monoclinic Y2AlSi2 (space group #12) by r2SCAN meta-GGA → mean density of states in a window of roughly ±0.4 eV centred on E_F 0.395 states/eV per atom
cubic ordered Ga0.5Al0.5Ni (space group #225), neutral V_Ga, calculated in a cell of 32 atoms by GGA-PBE → mean density of states in a window of roughly ±0.4 eV centred on E_F 0.495 states/eV per atom
orthorhombic Hf2Zr2CN3 (space group #65) by PBE+SOC → mean density of states in a window of roughly ±0.4 eV centred on E_F 0.280 states/eV per atom
cubic Ta3SiGe4 (space group #215) by r2SCAN meta-GGA → mean density of states in a window of roughly ±0.4 eV centred on E_F 0.686 states/eV per atom
rhombohedral Ti2Zr3Al (space group #155), neutral Ti_Zr, calculated in a cell of 24 atoms by GGA-PBE → mean density of states in a window of roughly ±0.4 eV centred on E_F 1.193 states/eV per atom
monoclinic Pd2Ni2GeSi3 (space group #6), neutral Ge_i, calculated in a cell of 32 atoms by GGA-PBE → mean density of states in a window of roughly ±0.4 eV centred on E_F 0.339 states/eV per atom
cubic ScLiSn (space group #216), neutral Sn_Sc, calculated in a cell of 24 atoms by MS2 → mean density of states in a window of roughly ±0.4 eV centred on E_F 0.258 states/eV per atom
cubic ordered LaSe0.75S0.25 (space group #221), Cl_S, substitution level 1/4 by GGA-PBE → mean density of states in a window of roughly ±0.4 eV centred on E_F 0.635 states/eV per atom